Calculated properties

## the aqueous cleavage of the Si-O bond of Si(OSiH3)F2-OSiH3 (a cluster model of SiO2) by H2SO4, 3 further explicit waters, etchant at 1 mol/L, its parts already together, associative path
ωB97M-V/SMD//B3LYP-D4 results
remark: this method missed its lab check; the change with temperature is unreliable
Gibbs energy barrier at 80 °C (largest rise from the reactants or any minimum reached first): 82.2 kJ/mol
log10 of the Eyring rate per bond in s⁻¹ (80 °C, 1 mol/L of preassociated etchant): 0.7
Gibbs energy barrier at 160 °C (largest rise from the reactants or any minimum reached first): 99.3 kJ/mol
log10 of the Eyring rate per bond in s⁻¹ (160 °C, 1 mol/L of preassociated etchant): 1.0

## the aqueous cleavage of the Si-N bond of Si(OH)3-N(SiH3)2 (a cluster model of silicon nitride) by NH3, 3 further explicit waters, etchant at 1 mol/L, associative path
ωB97M-V/SMD//B3LYP-D4 results
remark: this method missed its lab check; the change with temperature is unreliable; ωB97M-V's Si-N barriers are far below those from measured etch rates
Gibbs energy barrier at 80 °C (largest rise from the reactants or any minimum reached first): 123.4 kJ/mol
log10 of the Eyring rate per bond in s⁻¹ (80 °C, 1 mol/L of etchant): -5.4

## Si–O bond cleavage in Si(OH)₂F-OSiH₃ (a cluster model of SiO₂) by HF₂⁻ in aqueous solution, 3 additional explicit water molecules, 1 M etchant, associative mechanism
ωB97M-V/SMD//B3LYP-D4 results
remark: this method missed its lab check; the change with temperature is unreliable
Gibbs energy barrier at 80 °C (largest rise from the reactants or any minimum reached first): 48.2 kJ/mol
log10 of the Eyring rate per bond in s⁻¹ (80 °C, 1 mol/L of etchant): 5.7

## Si–O bond cleavage in Si(CH₃)₃-OSi(CH₃)₃ via acid hydrolysis with H₃O⁺ in water, 3 additional explicit water molecules, 1 M etchant, direct pathway without adduct formation
ωB97M-V/SMD//B3LYP-D4 results
remark: this method missed its lab check; the change with temperature is unreliable; a structure keeps a stray imaginary mode; probably too high, as the hydronium must stay beside the bond
Gibbs energy barrier at 80 °C (largest rise from the reactants or any minimum reached first): 92.4 kJ/mol
log10 of the Eyring rate per bond in s⁻¹ (80 °C, 1 mol/L of etchant): -0.8
Gibbs energy barrier at 160 °C (largest rise from the reactants or any minimum reached first): 105.2 kJ/mol
log10 of the Eyring rate per bond in s⁻¹ (160 °C, 1 mol/L of etchant): 0.3

## hydrolytic cleavage of the germanium–silicon bond of the SiGe model compound Ge(OH)₂F-SiH₃ by H2O in an aqueous medium, model with 3 extra explicit waters, reacting associatively in pure water
ωB97M-V/SMD//B3LYP-D4 results
remark: this method missed its lab check; the change with temperature is unreliable; ωB97M-V's barriers for Ge and SiGe are far above those from measured etch rates
Gibbs energy barrier at 80 °C (largest rise from the reactants or any minimum reached first): 196.5 kJ/mol
log10 of the Eyring rate per bond in s⁻¹ (80 °C, in pure water): -16.2
Gibbs energy barrier at 160 °C (largest rise from the reactants or any minimum reached first): 210.5 kJ/mol
log10 of the Eyring rate per bond in s⁻¹ (160 °C, in pure water): -12.4

## Si–Br bond cleavage in SiH₃-Br by HF in aqueous solution, 3 additional explicit water molecules, 1 M etchant, associative mechanism
ωB97M-V/SMD//B3LYP-D4 results
remark: this method missed its lab check; the change with temperature is unreliable
Gibbs energy barrier at 80 °C (largest rise from the reactants or any minimum reached first): 33.7 kJ/mol
log10 of the Eyring rate per bond in s⁻¹ (80 °C, 1 mol/L of etchant): 7.9

## cleavage of the Ge–O bond by H₃PO₄ in water for the Ge(OH)₃-OGe(OH)₃ cluster model of GeO₂, 3 additional explicit water molecules, 1 M etchant, associative mechanism
ωB97M-V/SMD//B3LYP-D4 results
remark: this method missed its lab check; the change with temperature is unreliable
Gibbs energy barrier at 80 °C (largest rise from the reactants or any minimum reached first): 53.3 kJ/mol
log10 of the Eyring rate per bond in s⁻¹ (80 °C, 1 mol/L of etchant): 5.0
Gibbs energy barrier at 160 °C (largest rise from the reactants or any minimum reached first): 74.1 kJ/mol
log10 of the Eyring rate per bond in s⁻¹ (160 °C, 1 mol/L of etchant): 4.0

## cleavage of the Si–Ge bond by HF in water for the SiH(GeH₃)(OH)-GeH₃ cluster model of SiGe, 3 additional explicit water molecules, 1 M etchant, associative mechanism
ωB97M-V/SMD//B3LYP-D4 results
remark: this method missed its lab check; the change with temperature is unreliable; ωB97M-V's barriers for Ge and SiGe are far above those from measured etch rates
Gibbs energy barrier at 80 °C (largest rise from the reactants or any minimum reached first): 74.7 kJ/mol
log10 of the Eyring rate per bond in s⁻¹ (80 °C, 1 mol/L of etchant): 1.8

## attack of H₂O₂ on the oxidized titanium nitride surface model Ti(OH)₃-NHTi(OH)₃ in water that cleaves Ti–N and leaves O–O intact, 3 additional explicit water molecules, 1 M etchant, pathway in which the metal first binds the incoming group
ωB97M-V/SMD//B3LYP-D4 results
remark: this method missed its lab check; the change with temperature is unreliable; the metal has fewer neighbors than in many solids, so may react far more easily than its film; the metal may hold too few waters; ωB97M-V's barriers on metals are below measured ones; forms with a further bridge, which can be much lower, were left out
Gibbs energy barrier at 80 °C (largest rise from the reactants or any minimum reached first): 49.7 kJ/mol
log10 of the Eyring rate per bond in s⁻¹ (80 °C, 1 mol/L of etchant): 5.5

## Si–O bond cleavage in SiF₃-OGe(OH)₃ (a cluster model of SiGe oxide) by aqueous HF₂⁻, 3 additional explicit water molecules, 1 M etchant, associative mechanism
ωB97M-V/SMD//B3LYP-D4 results
remark: this method missed its lab check; the change with temperature is unreliable
Gibbs energy barrier at 80 °C (largest rise from the reactants or any minimum reached first): 26.5 kJ/mol
log10 of the Eyring rate per bond in s⁻¹ (80 °C, 1 mol/L of etchant): 8.9

## the aqueous cleavage of the Si-Ge bond of SiH2(OH)-GeH3 (a cluster model of SiGe) by HF, 3 further explicit waters, etchant at 1 mol/L, associative path
ωB97M-V/SMD//B3LYP-D4 results
remark: this method missed its lab check; the change with temperature is unreliable; ωB97M-V's barriers for Ge and SiGe are far above those from measured etch rates
Gibbs energy barrier at 80 °C (largest rise from the reactants or any minimum reached first): 68.6 kJ/mol
log10 of the Eyring rate per bond in s⁻¹ (80 °C, 1 mol/L of etchant): 2.7

## cleavage of the Sn–O bond by HF in water for the Sn(OH)₃-OSn(OH)₃ cluster model of SnO₂, 1 further explicit water, etchant at 1 mol/L, a path on which the metal first binds the new group
ωB97M-V/SMD//B3LYP-D4 results
remark: this method missed its lab check; the change with temperature is unreliable; the metal has fewer neighbors than in many solids, so may react far more easily than its film; the metal may hold too few waters; ωB97M-V's barriers on metals are below measured ones; forms with a further bridge, which can be much lower, were left out
Gibbs energy barrier at 80 °C (largest rise from the reactants or any minimum reached first): 55.0 kJ/mol
log10 of the Eyring rate per bond in s⁻¹ (80 °C, 1 mol/L of etchant): 4.7

## cleavage of the Si–C bond in SiF₃-CH₃, a molecular model of low-k organosilicate glass, by aqueous HF + H₃O⁺, 3 extra explicit H2O, [preassociated etchant] = 1 M, associative mechanism
ωB97M-V/SMD//B3LYP-D4 results
remark: this method missed its lab check; the change with temperature is unreliable
Gibbs energy barrier at 80 °C (largest rise from the reactants or any minimum reached first): 161.6 kJ/mol
log10 of the Eyring rate per bond in s⁻¹ (80 °C, 1 mol/L of preassociated etchant): -11.0

## aqueous cleavage of the Si-C bond of SiF-CH2 at a corner of the cage Si4(CH2)6, whose other corners bear H (a cluster model of SiC) by F⁻, 3 additional explicit water molecules, 1 M etchant, associative mechanism
ωB97M-V/SMD//B3LYP-D4 results
remark: this method missed its lab check; the change with temperature is unreliable
Gibbs energy barrier at 80 °C (largest rise from the reactants or any minimum reached first): 174.8 kJ/mol
log10 of the Eyring rate per bond in s⁻¹ (80 °C, 1 mol/L of etchant): -13.0

## aqueous reaction Si(NH₂)₂(OH)-NHSiH₃ + F⁻ (Si–N cleavage, SiN_x cluster model), 3 additional explicit water molecules, 1 M etchant, associative mechanism
ωB97M-V/SMD//B3LYP-D4 results
remark: this method missed its lab check; the change with temperature is unreliable; ωB97M-V's Si-N barriers are far below those from measured etch rates
Gibbs energy barrier at 80 °C (largest rise from the reactants or any minimum reached first): 84.7 kJ/mol
log10 of the Eyring rate per bond in s⁻¹ (80 °C, 1 mol/L of etchant): 0.3

## aqueous cleavage of the Si-Si bond of SiF-Si at a corner of a ten-atom cage cut from silicon and capped with H, as on a (111) face (a cluster model of silicon) by HF, 3 additional explicit water molecules, 1 M etchant, associative mechanism
ωB97M-V/SMD//B3LYP-D4 results
remark: this method missed its lab check; the change with temperature is unreliable; a lower path may exist
Gibbs energy barrier at 80 °C (largest rise from the reactants or any minimum reached first): 110.1 kJ/mol
log10 of the Eyring rate per bond in s⁻¹ (80 °C, 1 mol/L of etchant): -3.4